First-principles data

Crystal & Space group & System & Theory & Remark & Result \\
\hline
quartz (O$_{2}$Si) & P3$_{2}$21, trigonal & $\mathrm{H_{i}}$–$\mathrm{F_{O}}$ complex, charge 0, C1 symmetry, local vibrational mode: the 2nd highest of 4, a bend or wag of H across its bond to Si, in a phonon gap & r²SCAN & - & fraction of the mode's kinetic energy localized on the defect's H atom 0.81; fraction of the mode's kinetic energy on a Si atom 1.44 Å from the defect's H atom 0.08; inclination to the c axis of the motion of the hydrogen atom in the defect 35 degrees \\
diamond cubic Si & Fd$\bar{3}$m, cubic & $\mathrm{Mg_{Si}}$ defect, most favourable atomic arrangement for each defect charge & HSE06 & - & lowest eigenvalue of the elastic dipole tensor in charge state 0 (positive for lattice expansion) 4.8 eV; second-largest principal component of the elastic dipole tensor for charge state 0 (positive if the defect expands the lattice) 4.8 eV; largest eigenvalue of the defect force-dipole tensor at charge 0 (positive when the defect expands the lattice) 11.7 eV \\
the reaction SiFI* → SiI* + F* on Si-terminated CoSi2(111) & - & - & harmonic transition-state theory on rev-vdW-DF2 & this method missed its lab check on barriers & log10 k$_{f}$(200 °C) in s⁻¹ 3.9; log10 k$_{f}$(300 °C) in s⁻¹ 5.4; log10 k$_{f}$(400 °C) in s⁻¹ 6.5; log10 of the reverse reaction rate per site in s⁻¹ at unit coverages and 300 °C 6.6 \\
HfO$_{2}$, polar orthorhombic phase (Pca21) & - & -3% biaxial strain relative to the polar phase's (111) plane, lowest-energy orientation for this phase & HSE06 on r2SCAN+rVV10 geometries & not checked against measurements & highest occupied level relative to that of the polar Pca2_1 film, aligned at the anions 0.00 eV; conduction band minimum relative to that of the polar Pca21 film (aligned at the anions) 0.00 eV \\
amorphous InGaZnO$_{4}$ quenched at 3 K/ps & - & O atom (bonded to 2 In and 1 Zn; 3.64 Å from the defect) at an O vacancy (charge +2; the missing O was bonded to 2 Ga and 1 Zn; nearest metals Ga at 1.9 Å, Ga at 2.0 Å, Zn at 2.7 Å, Zn at 2.8 Å and Zn at 3.2 Å) & r²SCAN & not checked against measurements; a learned potential made the glass; without the cell's charged background, about 0.2 eV higher per unit of positive charge; with the core hole its sign may differ & initial-state O 1s core-level binding energy shift relative to the O average in the defect-free film -0.30 eV; ΔE$_{B}$(O 1s, initial state) with respect to the same site in the defect-free cell 0.36 eV \\
amorphous Ga-Zn oxide (Ga:Zn = 1:2) & - & O atom (bonded to 1 Ga and 2 Zn; 2.93 Å from the defect) at interstitial H (charge -1; as a hydroxyl; nearest metals Zn at 2.5 Å, Zn at 2.7 Å, Zn at 2.8 Å, Ga at 2.9 Å and Ga at 3.0 Å) & LAK on r2SCAN geometries & such values missed their lab check; a learned potential made the glass; it may ionize in a larger cell; metals trap two of the electrons, and in HSE06 such forms are almost never as stable as charge +1 & nuclear quadrupole coupling constant C_Q of ¹⁷O 4.86 MHz \\
clean Mo(110) surface & - & reaction tBuCOOH → C5H9O* + O* + H* (in which further bonds part too; tBuCOOH = pivalic acid), 1.12 nm² slab cell, gas phase at 10 Pa & transition-state theory on optB88-vdW//r2SCAN+rVV10 & r2SCAN+rVV10 missed its lab check on sticking probabilities; other bonds change too & log10 of the site-normalised net rate (s⁻¹) at 150 °C, parallel reactions not considered 4.4; log10 of the site-normalised net rate (s⁻¹) at 250 °C, parallel reactions not considered 4.4; log10 of the site-normalised net rate (s⁻¹) at 350 °C, parallel reactions not considered 4.3; log10 of the site-normalised net rate (s⁻¹) at 450 °C, parallel reactions not considered 4.3 \\
self-trapped holes (a peroxide at charge +2) in amorphous In-Ga-Zn oxide (In:Ga:Zn = 1:3:2) & - & mean over sites at the top of the valence band, Fermi level at the conduction band minimum, against the perfect film & DD-PBE0 & a learned potential made the glass; not checked against measurements, and a related check on crystals missed & E$_{f}$ (q = +2) 5.24 eV \\
TiCl$_{4}$/GaP(110), clean surface & - & not dissociated, surface concentration 0.80E14 cm-2 & r2SCAN+rVV10 & - & shortest adsorbate–surface Cl–Ga distance 2.44 angstrom; shortest adsorbate–surface Ti–P distance 2.42 angstrom; largest change in Ti–Cl bond distance upon adsorption 0.240 angstrom \\
amorphous 2:1:1 indium-gallium-zinc oxide & - & Ga atom (bonded to 5 O; 2.94 Å from the defect) at interstitial H (charge -1; as a hydroxyl; nearest metals In at 2.7 Å, In at 2.8 Å, In at 2.9 Å, Ga at 2.9 Å and Ga at 2.9 Å) & r²SCAN & not checked against measurements; a learned potential made the glass; metals trap two of the electrons, and in HSE06 such forms are almost never as stable as charge +1; includes a lasting rearrangement of the glass; without the cell's charged background, about 0.2 eV higher per unit of positive charge; with the core hole its sign may differ & initial-state Ga 1s core-level binding energy shift relative to the Ga average in the defect-free film 0.17 eV; ΔE$_{B}$(Ga 1s, initial state) with respect to the same site in the defect-free cell -0.10 eV \\
C15 Ir$_{2}$La & - & r2SCAN-relaxed structure & HSE06 + Boltzmann transport with a constant relaxation time & the same calculation in r2SCAN missed its lab check on Hall coefficients for a constant mean free path & low-field ordinary Hall constant at 295 K (positive if hole-like) -8.64 ×10⁻¹⁰ m³/C \\
β-Ga2O3 & C2/m & F on O's site next to a vacancy of Ga, in its lowest form at each charge & HSE06 & not checked against measurements & V$_{rel}$ (q = 0) -0.8 Å3 \\
amorphous 2:1:3 indium-gallium-zinc oxide & - & Zn atom (neighbours O at 1.90, 1.98 and 1.98 Å; H at 1.76 Å; nearest metal Zn at 2.99 Å; 1.76 Å from the defect) at an O vacancy holding one H (charge -1; as H on metal; the missing O was bonded to 2 In and 2 Zn; nearest metals Zn at 1.9 Å, In at 1.9 Å, Zn at 2.3 Å, In at 2.6 Å and Zn at 3.7 Å) & r²SCAN & not checked against measurements; a learned potential made the glass; it may ionize in a larger cell; metals trap two of the electrons, and in HSE06 such forms are almost never as stable as charge +1; without the cell's charged background, about 0.2 eV higher per unit of positive charge; with the core hole its sign may differ & initial-state Zn 1s core-level binding energy shift relative to the Zn average in the defect-free film 0.80 eV; ΔE$_{B}$(Zn 1s, initial state) with respect to the same site in the defect-free cell 0.67 eV \\
α-GaN & - & $\mathrm{F_{i}}$–$\mathrm{P_{N}}$ complex, charge 0, spin 1/2, about Cs symmetry, nucleus: Ga with 4 N at 1.96 to 2.01 Å and 1 F at 2.08 Å, 3.75 Å from the atom with the most spin, mean of 2 alike & r2SCAN on HSE06 geometries & this charge is never the stable one & ⁶⁹Ga quadrupolar coupling constant C$_{Q}$ -5.04 MHz; net unpaired spin inside the atomic Voronoi polyhedron -0.001 electrons \\
clean Cu(111) surface & - & reaction HfCp(NMe2)3 → Hf(C5H5)(NMe2)2* + NMe2* (HfCp(NMe2)3 = (cyclopentadienyl)tris(dimethylamido)hafnium) at a full inhibitor layer of CF3COOH (bound by CF3COOH → C2O2F3* + ½ H2; 6.1 per nm²), less one molecule per cell,, 1.48 nm² surface unit cell & optB88-vdW//r2SCAN+rVV10 & not checked against measurements; a surface atom is drawn up, over an unknown barrier; from a constrained structure, not a true saddle; the inhibitors move aside, over an unknown barrier & TS energy relative to separated reactants 0.11 eV; increase in TS energy caused by the inhibitor, relative to the uninhibited surface, each at its best site 0.51 eV \\
gaseous InMe(tBu)⁺ & - & singlet, cation of: (tert-butyl)(methyl)indium & ωB97X-D3(BJ) & - & E$_{ZPE}$ 4.283 eV \\
a-Si$_{3}$N$_{4}$ with 4.3 NH$_{2}$/nm² and 4.3 NH/nm² & - & (cyclopentadienyl)tris(dimethylamido)hafnium adsorbed on a full inhibitor layer of trichloro(propyl)silane (bound by Si(nPr)Cl3 + H* → SiC3H7Cl2* + HCl; 2.6 per nm²), 1.16 nm² slab cell, gas phase at 10 Pa & transition-state theory on r2SCAN+rVV10 & not checked against measurements; one patch of a glass that a learned potential made; the slab has a lower form; with estimated vibrations & log10 of the equilibrium fractional coverage by the intact molecule at 250 °C, ignoring reactions -8.5 \\
gaseous Ru(EtCp)Et(CO) & - & name: carbonyl(ethyl)(ethylcyclopentadienyl)ruthenium & ωB97M-V without VV10//ωB97X-D3(BJ) & - & dipole moment 2.33 D \\
reaction Ti(CH3)2Cp2* → Ti(CH3)Cp2* + CH3* on Al-terminated Al3Ti(110) & - & - & harmonic transition-state theory on rev-vdW-DF2 & this method missed its lab check on barriers; it probably has a faster way to split; an earlier saddle may be higher & log10 k$_{f}$(200 °C) in s⁻¹ 10.9; log10 k$_{f}$(300 °C) in s⁻¹ 11.4; log10 k$_{f}$(400 °C) in s⁻¹ 11.7; log10 of the reverse reaction rate per site in s⁻¹ at unit coverages and 300 °C 7.3; reactive sticking coefficient at 300 °C (log10) -0.8 \\
an isolated pair of neutral Be and Se atoms & - & lowest electronic state found, relative to the separate atoms & scalar-relativistic MP2 & not checked against measurements & interaction potential at an internuclear distance of 0.1 Å 9496.5 eV; interaction potential at an internuclear distance of 0.125 Å 6585.7 eV; interaction potential at an internuclear distance of 0.15 Å 4762.1 eV; interaction potential at an internuclear distance of 0.2 Å 2710.8 eV; interaction potential at an internuclear distance of 0.25 Å 1692.8 eV; interaction potential at an internuclear distance of 0.3 Å 1141.0 eV \\
e + ZrOF → F + ZrO+ + 2e (dissociative ionization, gas phase) & - & - & ωB97M-V//ωB97X-D3(BJ) & not checked against measurements & minimum energy thermochemically required for the reaction at 0 K 12.96 eV \\
dmbd adsorbed on Ru(0001) & - & dmbd: 2,3-dimethylbutadiene & rev-vdW-DF2 & - & adsorption-induced change in zero-point energy -0.1 eV; q$_{Bader}$(ads) -0.52 e; adsorption-induced work function change at a coverage of one adsorbate per 1.02 nm² -1.02 eV; highest unscaled harmonic adsorbate frequency ω$_{max}$ 3008 cm-1 \\
reaction Hf(HN(CH3)2)(N(CH3)2)2(NH)* → Hf(N(CH3)2)2(NH)* + HN(CH3)2* on Hf/N-terminated HfN(100) & - & - & RPBE//rev-vdW-DF2 & the program warned about an electronic state & activation energy (E$_{a}$) relative to the adsorbed reactant state 1.29 eV \\
intermetallic TaBe$_{12}$ & I4/mmm, tetragonal & r2SCAN-relaxed structure & LAK & - & Fermi velocity averaged over the Fermi surface 7.68 ×10⁵ m/s \\